Calculated properties

[LDA] polar orthorhombic (space group No. 29) Hf0.5Zr0.5O2 co-substituted with Y (3.12% of cation sites) and Sc (3.12% of cation sites) plus compensating O-site vacancies (1.56% of O sites), stress-free, one quasi-random Hf15Zr15YScO63 cell, uniform polarization reversal with oxygen crossing the cation planes, through Pbcm (remark: not checked against measurements): switching barrier = 147.8 meV per formula unit, energy of the reversed state relative to the start, with the dopants left in place = 3.2 meV per formula unit, spontaneous polarization (half the charge switched along c) = 66.4 μC/cm²
[ωB97M-V/SMD//B3LYP-D4] HF attack on a GeH2(SiH3)-OH cluster representing SiGe with Ge–O bond rupture in aqueous medium, 3 further explicit waters, etchant at 1 mol/L, associative path (remark: this method missed its lab check): gas-phase electronic part of the Gibbs energy barrier at 25 °C = 44.2 kJ/mol, continuum solvation part of the Gibbs energy barrier at 25 °C = -33.3 kJ/mol, zero-point part of the Gibbs energy barrier at 25 °C = 1.6 kJ/mol, thermal enthalpy part of the Gibbs energy barrier at 25 °C = -2.3 kJ/mol, entropic (-TΔS) part of the Gibbs energy barrier at 25 °C = 53.6 kJ/mol
[r2SCAN+rVV10] amorphous Ga2O3, reaction Ga-O + H2O → Ga-OH + H-O of one molecule with one Ga-O bond, at one 1.84 Å bond picked as typical, with the attacked Ga bonded to 5 O, and the leaving O to 3 Ga at angles of 99° and 129° to the bond (remark: this method missed its lab check on reaction energies; a learned potential made the glass; other bonds change too; the search is unsure in glasses with a metal; the attacked bond doesn't fully break): reaction energy (from the free gas and the empty glass, negative if favourable) = -0.44 eV
[HSE06-D3(BJ)//r2SCAN+rVV10] amorphous HfO2 film surface with an areal OH density of 6.7/nm², reaction OH* + Hacac → acac* + H2O (Hacac = acetylacetone (enol)), 1.19 nm² cell (remark: r2SCAN+rVV10 missed its lab check on barriers; one patch of a glass that a learned potential made): activation barrier (from the adsorbed state) = 0.40 eV, transition-state energy (relative to the separated reactants) = -1.06 eV
[optB88-vdW//rev-vdW-DF2] surface reaction SiH3Cl_ads → SiH2Cl_ads + H_ads on CoSi(100), Co/Si termination (remark: the same calculation in rev-vdW-DF2 missed its lab check; it probably has a faster way to split): activation barrier from the adsorbed reactant = 0.37 eV, energy of the transition state relative to the gas-phase reactant = -1.12 eV
[r2SCAN+rVV10] a free-standing (0001) film of 10 cation layers cut from layered hexagonal (P63/mmc) GaN, indexed on a 3.3 × 3.3 × 4.7 Å cell, bare (remark: this method missed its lab check): change from the bulk in the spacing between cation layers 1 and 2 (counted from the surface, mean of both faces) = -4.0 %, change from the bulk in the spacing between cation layers 2 and 3 (counted from the surface, mean of both faces) = 0.7 %, change from the bulk in the spacing between cation layers 3 and 4 (counted from the surface, mean of both faces) = -0.3 %, change from the bulk in the spacing between cation layers 4 and 5 (counted from the surface, mean of both faces) = 0.1 %, change from the bulk in the spacing between cation layers 5 and 6 (counted from the surface, mean of both faces) = 0.1 %
[transition-state theory on rev-vdW-DF2//r2SCAN+rVV10] Ru (0001), bare, tricarbonyl(1,3-cyclohexadiene)ruthenium adsorbed on a full inhibitor layer of butanal (bound by butanal → C4H7O* + ½ H2; 3.8 per nm²), 1.57 nm² cell, gas at 10 Pa (remark: not checked against measurements; with estimated vibrations): log10 of the equilibrium fractional coverage by the intact molecule, ignoring reactions (250 °C) = -9.0
[LAK + Landauer transport] the bcc Mo(110) / 4 atomic planes of CsCl-type RuAl(110) / bcc Mo(110) junction, listed from the bottom up, matched at 4:2:4 surface cells, strained by up to 2.8%, close-packed rows parallel (remark: the same calculation in r2SCAN missed its lab check on sharp joins of pure metals; an idealized interface): specific resistance = 6.19 fΩ m², mean electron reflection probability = 88.1 %, Landauer conductance per area = 0.1423 ×10¹⁵ S/m²
[r2SCAN + spin-orbit coupling] CsCl-type PdCa [Pm-3m, No. 221], r2SCAN structure: ballistic conductance per area (across the (001) plane) = 0.393 ×10¹⁵ S/m², ballistic conductance per area (across the (110) plane) = 0.442 ×10¹⁵ S/m², ballistic conductance per area (across the (111) plane) = 0.451 ×10¹⁵ S/m²
[r2SCAN+rVV10] TaCl5 adsorbed on Si(100)-(2×1), with one OH and one H on each dimer, and every OH on the same side of the row, coverage 0.85 per nm², intact (remark: not checked against measurements): adsorption energy (negative if bound) = -1.49 eV
[B2GP-PLYP-D3(BJ)//ωB97X-D3(BJ)] gas-phase dissociative electron attachment e⁻ + ZnEt(SiMe3) → ZnEt + SiMe3⁻ (remark: not checked against measurements): thermochemical threshold energy at 0 K = 2.02 eV
[r2SCAN] amorphous indium-zinc oxide (5:1 In:Zn), O atom (bonded to 4 In; 2.89 Å from the defect) at interstitial H (charge +1; as a hydroxyl; nearest metals In at 2.5 Å, In at 2.6 Å, In at 2.7 Å, In at 2.9 Å and In at 3.0 Å) (remark: such values missed their lab check; a learned potential made the glass): quadrupole coupling C_Q of ¹⁷O = 3.28 MHz, field-gradient asymmetry η = 0.57